ordered Ga$_{0.5}$Al$_{0.5}$Sb (#122) (temperature: 900, bands: hse06, carriers: electrons, doping: 19) was studied in phonons at Γ and the response to a field (r2SCAN), where its DC dielectric constant specified in the AMSET settings equals 13.6 and its ħω_po equals 31 meV.
the barium tungsten oxide Ba$_{3}$W$_{2}$O$_{9}$ (#167) was studied in phonons at Γ and the response to a field (r2SCAN), where its DC dielectric constant specified in the AMSET settings equals 17.5 and its ħω_po equals 40 meV.
SnGa$_{4}$Sb$_{2}$Te (#121) (temperature: 900, carriers: electrons, doping: 19) was studied in phonons at Γ and the response to a field (r2SCAN+rVV10), where its DC dielectric constant specified in the AMSET settings equals 17.4 and its ħω_po equals 22 meV.
the silver zinc gallium selenide AgZn$_{2}$GaSe$_{4}$ (#121) was studied in phonons at Γ and the response to a field (r2SCAN), where its DC dielectric constant specified in the AMSET settings equals 10.0 and its ħω_po equals 29 meV.
tetragonal lanthanum vanadate (#141) was studied in phonons at Γ and the response to a field (r2SCAN), where its DC dielectric constant specified in the AMSET settings equals 11.9 and its ħω_po equals 53 meV.
alpha-potassium nitrate (#62) was studied in phonons at Γ and the response to a field (r2SCAN), where its DC dielectric constant specified in the AMSET settings equals 4.2 and its ħω_po equals 28 meV.
Within phonons at Γ and the response to a field (r2SCAN+rVV10), the magnesium mercury sulfide MgHg$_{2}$S$_{3}$ (#44) (temperature: 600, bands: hse06, carriers: electrons, doping: 19) is found to have a DC dielectric constant specified in the AMSET settings of 14.0 and a ħω_po of 24 meV.
the lanthanum vanadium nitride LaVN$_{3}$ (#1) was studied in phonons at Γ and the response to a field (r2SCAN), where its DC dielectric constant specified in the AMSET settings equals 27.2 and its ħω_po equals 53 meV.